First-principles data

Crystal & Space group & System & measured & Method & Remark & Computed bandgap energy [eV] \\
\hline
PtV$_{3}$B$_{4}$ & Pmmm, no. 47 & - & - & DFT-PBEsol & - & 0.00 \\
C$_{6}$H$_{3}$Cl$_{3}$ & C2/c, no. 15 & at 1 GPa & - & HSE06+D3 & - & 4.59 \\
InAl3PAs3 & Pmm2 & -2.4% uniaxial strain along [001] & - & hybrid DFT (HSE06) & - & 1.96 \\
C$_{6}$H$_{12}$N$_{2}$O$_{8}$ & P-1, no. 2 & - & - & r2SCAN+D3(BJ) & - & 4.06 \\
GaIn$_{3}$As$_{2}$Sb$_{2}$ & Fmm2, no. 42 & +1.5% biaxial strain in the (001) plane & - & r2SCAN0 & - & 1.06 \\
In5GaP6 & P3m1 & - & - & r2SCAN+D4 & - & 0.83 \\
SrZrSe$_{3}$ (strontium zirconium selenide) & Pnma, no. 62 & +1% uniaxial strain along [001] & - & SG4 & doubtful: the gap is so narrow that the bands may be crossed or inverted & 0.14 \\
SnAuZr & P-6m2, no. 187 & - & - & SCAN+rVV10 & - & 0.00 \\
R-niobium pentoxide & C2/m, no. 12 & - & Nb2O5 (U3O8 type): band gap = 3.3 eV & AM05 & - & 2.20 \\
NbMo & Cmmm & - & - & hybrid DFT (HSE06) & - & 0.00 \\
Al$_{2}$PtRh & P4/mmm, no. 123 & - & - & DFT (LDA) & - & 0.00 \\
AuSi$_{4}$ & Ccce, no. 68 & - & - & WC & - & 0.00 \\